Computed values

* VCr2Ge (P42/mmc): DFT-r2SCAN reflectance (450 nm) 58 %, reflectance (550 nm) 58 %, reflectance (633 nm) 57 %, reflectance (650 nm) 58 %
* tetragonal YScCu2 (P4/mmm, tetragonal): DFT-r2SCAN reflectance (450 nm) 33 %, reflectance (550 nm) 43 %, reflectance (633 nm) 42 %, reflectance (650 nm) 45 %
* rhombohedral Hf2GaC (R3m, rhombohedral): DFT-r2SCAN reflectance (450 nm) 41 %, reflectance (550 nm) 42 %, reflectance (633 nm) 49 %, reflectance (650 nm) 49 %
* trigonal TaNiAs2 (P-3m1, trigonal): DFT-r2SCAN reflectance (450 nm) 52 %, reflectance (550 nm) 55 %, reflectance (633 nm) 56 %, reflectance (650 nm) 55 %
* hexagonal HfSb (P6_3/mmc, hexagonal): DFT-r2SCAN reflectance (450 nm) 44 %, reflectance (550 nm) 41 %, reflectance (633 nm) 41 %, reflectance (650 nm) 41 %
* tetragonal Zr2Pd2Bi (P4/mbm, tetragonal): DFT-r2SCAN reflectance (450 nm) 58 %, reflectance (550 nm) 58 %, reflectance (633 nm) 54 %, reflectance (650 nm) 54 %
* T2-molybdenum borosilicide: DFT-r2SCAN reflectance (450 nm) 47 %, reflectance (550 nm) 53 %, reflectance (633 nm) 63 %, reflectance (650 nm) 65 %
* orthorhombic Sc6PdPt5 (Cmmm, orthorhombic): DFT-r2SCAN reflectance (450 nm) 16 %, reflectance (550 nm) 54 %, reflectance (633 nm) 59 %, reflectance (650 nm) 62 %